{"compound": "PrPdSi", "space_group": "P21/c", "method": "r²SCAN", "ρλ figure of merit along the worst transport axis [×10⁻¹⁶ Ω m²]": 78.8}
{"compound": "tetragonal La2FePtN", "space_group": "P4/mmm", "method": "r²SCAN", "ρλ figure of merit along the worst transport axis [×10⁻¹⁶ Ω m²]": 24.0}
{"compound": "Sc4CoRhCu2", "space_group": "R-3m", "method": "r²SCAN", "ρλ figure of merit along the worst transport axis [×10⁻¹⁶ Ω m²]": 13.9, "current spin polarisation P [%]": 30}
{"compound": "monoclinic Fe3Al2B2", "space_group": "P2/m", "method": "r²SCAN", "ρλ figure of merit along the worst transport axis [×10⁻¹⁶ Ω m²]": 53.4}
{"compound": "monoclinic Ag5In2Ga4", "space_group": "C2/m", "method": "r²SCAN", "ρλ figure of merit along the worst transport axis [×10⁻¹⁶ Ω m²]": 14.2}
{"compound": "orthorhombic SrNi5Sn3", "space_group": "Cmcm", "method": "r²SCAN", "ρλ figure of merit along the worst transport axis [×10⁻¹⁶ Ω m²]": 29.0}
{"compound": "monoclinic CaZn2Ga4", "space_group": "C2/m", "method": "r²SCAN", "ρλ figure of merit along the worst transport axis [×10⁻¹⁶ Ω m²]": 40.4}
{"compound": "monoclinic Y3Ni2Si4", "space_group": "C2/m", "method": "r²SCAN", "ρλ figure of merit along the worst transport axis [×10⁻¹⁶ Ω m²]": 30.5}